{"compound": "m-hafnium(IV) oxide", "system": "Ag at the Hf position", "method": "HSE06", "off-centre displacement of the Ag atom at charge +1 [Å]": 0.64}